Simulation summary

HF adsorbed on a free monolayer of h-BN, coverage 0.74 per nm², intact
functional: RPA@PBEsol//r2SCAN+rVV10
remark: not checked against measurements
adsorption energy E_ads (negative = exothermic): -0.12 eV

hexafluoroacetylacetone (enol) adsorbed on bare Cu2O(111), molecular adsorption, coverage 0.81 nm⁻²
functional: HSE06-D3//r2SCAN+rVV10
remark: not checked against measurements; at best metastable, as a reacted form is lower in r2SCAN+rVV10
adsorption energy E_ads (negative = exothermic): -1.31 eV

1,2,4-triazole adsorbed on β-Si3N4(0001) with 6.0 F and 6.0 NH per nm², coverage 0.67 per nm², intact
functional: RPBE-D3//r2SCAN+rVV10
remark: not checked against measurements
adsorption energy E_ads (negative = exothermic): -0.49 eV

SiH2(NEt2)2 adsorbed on amorphous SiO2 with 4.1 Si-CH3 per nm², coverage 0.69 per nm², intact
functional: ωB97M-V//r2SCAN+rVV10
remark: not checked against measurements; one small patch, and a learned potential made the glass
adsorption energy E_ads (negative = exothermic): -0.84 eV